Computed values

compound & space group & system & experimental value & method & remark & electron affinity [eV] \\
\hline
CaMgSiO$_4$ olivine(100) slab & - & Ca-terminated, with 2 O beneath, from the bulk band edges & - & HSE06 hybrid DFT & - & -1.61 \\
alpha-Sr$_2$V$_2$O$_7$(010) slab & P$\bar{1}$, No. 2 & O-terminated, with 2 O beneath, from the bulk band edges & - & HSE06 hybrid DFT & - & 3.48 \\
half-Heusler DyPtSb(110) slab & - & DyPtSb-terminated, with DyPtSb beneath, from the bulk band edges & - & r2SCAN meta-GGA & 4f levels left out & 3.33 \\
IrF5 & C2/c & (110) surface, ending in F over F and F, from the bulk band edges & - & HSE06 hybrid DFT & - & 8.02 \\
Ag3Sn2Ge3P6 & I-43m & (110) surface, ending in half a plane of Ag over Ag2Sn2P2, from the bulk band edges & - & HSE06 hybrid DFT & - & 3.70 \\
Ag$_2$FeSnSe$_4$(100) slab & Pmn2$_1$, No. 31 & terminated by a half layer of Ag$_2$Se$_2$, with FeSnSe$_2$ beneath, from the bulk band edges & - & HSE06 hybrid DFT & - & 5.02 \\
Ba$_2$CaIn$_2$P$_4$(001) slab & C2/m, No. 12 & Ba-terminated, with P beneath, from the bulk band edges & - & HSE06 hybrid DFT & The ionisation energy lies outside the usual range, so it may be wrong & 0.77 \\
Sr2La2CoW2O12 & R-3m & (0001) surface, ending in Sr over 3 O, from the bulk band edges & - & HSE06 hybrid DFT & - & 1.71 \\
BaCa2MgSi2O8 & P-3 & (0001) surface, ending in half a plane of BaO2 over Si, from the bulk band edges & - & r2SCAN meta-GGA & - & 0.11 \\
Hg$_2$BeTe$_3$(010) slab & Cmc2$_1$, No. 36 & Te-terminated, with Be beneath, from the bulk band edges & - & HSE06 hybrid DFT & - & 4.13 \\
MnPtF$_6$(0001) slab & R$\bar{3}$, No. 148 & terminated by a half layer of Mn, with 3 F beneath, from the bulk band edges & - & r2SCAN+U & - & 6.35 \\
TlBaVO4 & Pnma & (001) surface, ending in Ba over 2 O, from the bulk band edges & - & r2SCAN meta-GGA & - & 0.93 \\
orthorhombic LaInO$_3$(100) slab & - & terminated by 2 O, with LaO beneath, from the bulk band edges & - & r2SCAN meta-GGA & - & 2.61 \\
AgGaTeSe(011) slab & I2$_1$2$_1$2$_1$, No. 24 & Se-terminated, with Ga beneath, from the bulk band edges & - & HSE06 hybrid DFT & - & 4.47 \\
K$_2$PtTe$_2$(001) slab & Immm, No. 71 & K-terminated, with PtTe$_2$ beneath, from the bulk band edges & - & r2SCAN+rVV10 & - & 1.46 \\
triclinic WO$_3$(010) slab & - & terminated by 2 O, with W$_2$O$_3$ beneath, from the bulk band edges & WO3 (P21/c): electron affinity = 6.4 eV & r2SCAN meta-GGA & - & 6.03 \\
AgCuAl$_2$S$_4$(102) slab & I$\bar{4}$2m, No. 121 & S-terminated, with AgCuAl$_2$S$_2$ beneath, from the bulk band edges & - & HSE06 hybrid DFT & - & 3.68 \\
HfNb$_3$O$_6$(11$\bar{2}$0) slab & R$\bar{3}$, No. 148 & O-terminated, with O (out of NbO$_2$), NbO (out of NbO$_2$) and NbO beneath, from the bulk band edges & - & HSE06 hybrid DFT & - & 3.59 \\
MgNiO$_2$(001) slab & P4/mmm, No. 123 & MgO-terminated, with NiO beneath, from the bulk band edges & - & r2SCAN+U & - & 1.29 \\
M'-YTaO$_4$(010) slab & P2/c, No. 13 & terminated by 2 O, with Y beneath, from the bulk band edges & - & HSE06 hybrid DFT & - & 2.96 \\
Sc2MoO6 & P42/mnm & (110) surface, ending in O over 2 O, from the bulk band edges & - & r2SCAN meta-GGA & - & 5.27 \\
KAsF$_6$(11$\bar{2}$0) slab & R$\bar{3}$, No. 148 & F-terminated, with F and F beneath, from the bulk band edges & - & HSE06 hybrid DFT & - & 3.27 \\
Sr2NdCu2NbO8 & I4/mcm & (116) surface, ending in half a plane of O over 2 O, from the bulk band edges & - & HSE06 hybrid DFT & 4f levels left out & 3.88 \\
ZnAlAsS(11$\bar{2}$0) slab & R3m, No. 160 & ZnAlAsS-terminated, with ZnAlAsS beneath, from the bulk band edges & - & HSE06 hybrid DFT & - & 3.58 \\